At the PET-OMat-S (machine-learned potential) level, Li4AgCuAs2 [R3m] shows an enthalpy of formation of -0.47 eV atom⁻¹.

At the SevenNet-0 (machine-learned potential) level, the aluminum gallium oxide AlGaO₃ [R3c] shows an enthalpy of formation of -2.45 eV atom⁻¹.

According to LAK, PbSnO₂S [P4/mmm] has an enthalpy of formation of -1.16 eV atom⁻¹.

According to PET-OMAD-S+D3(BJ) (machine-learned potential), ordered Ga₀.₂Al₀.₈As [I4̄] has an enthalpy of formation of -0.34 eV atom⁻¹.

At the TPSS level, In2CO [R-3m] (remark: doubtful: it includes the strain energy of another functional's geometry) shows an enthalpy of formation of -0.01 eV atom⁻¹.

At the MACE-MPA-0 (machine-learned potential) level, ordered ZnIn₀.₅Al₁.₅ [Fmm2] shows an enthalpy of formation of 0.11 eV atom⁻¹.

According to DFT-PBEsol, the indium gold oxide InAu₇O₄ [C2/m] has an enthalpy of formation of 0.03 eV atom⁻¹.

At the DFT-PBEsol level, ordered Cd₀.₂Hg₀.₈Se [I4̄m2] shows an enthalpy of formation of -0.29 eV atom⁻¹.

At the DFT-PBE level, the neodymium iron cobalt germanide NdFe₄Co₂Ge₆ [Cmcm] shows an enthalpy of formation of -0.26 eV atom⁻¹.

According to rev-vdW-DF2, the tin molybdenum oxide SnMoO₅ [P2₁/m] has an enthalpy of formation of -1.88 eV atom⁻¹.

According to DFT-PBE, the hafnium zirconium oxide Hf₂ZrO₆ [Immm] has an enthalpy of formation of -3.45 eV atom⁻¹.

At the PBE+D3 level, the sodium bismuth selenide NaBiSe₂ [Fd3̄m] shows an enthalpy of formation of -0.77 eV atom⁻¹.

According to DFT-r2SCAN, the ruthenium cobalt nickel silicide RuCoNiSi₆ [Imm2] has an enthalpy of formation of -0.38 eV atom⁻¹.

At the DFT (LDA) level, the scandium gallium oxide ScGaO₃ [R32] (remark: doubtful: it includes the strain energy of another functional's geometry) shows an enthalpy of formation of -3.01 eV atom⁻¹.

According to PW91, Sr2CuO3 [Immm] (remark: doubtful: it includes the strain energy of another functional's geometry) has an enthalpy of formation of -2.10 eV atom⁻¹.

According to PBEsol+D3(BJ), ordered AlP₀.₆As₀.₄ [I4̄m2] has an enthalpy of formation of -0.45 eV atom⁻¹.